With DFT (r2SCAN), we obtain for rhombohedral HgZnSSe (R3m) (biaxially strained by -1.5% in the (0001) plane) a lattice constant a of 4.009 Å, a lattice parameter c of 41.12 Å, a D_calc of 6.563 g/cm3, a ⟨d_NN⟩ of 2.457 Å, a minimum distance from Hg to its nearest neighbors of 2.497 Å and a longest Hg bond length in the first coordination shell of 2.624 Å. With r2SCAN+D3(BJ), we obtain for triclinic PdSiS4 (P-1) a lattice constant a of 3.361 Å, a b of 5.864 Å, a lattice parameter c of 5.948 Å, a D_calc of 3.940 g/cm3, a ⟨d_NN⟩ of 2.305 Å and an avg. distance from Si to its 6 NNs of 2.307 Å.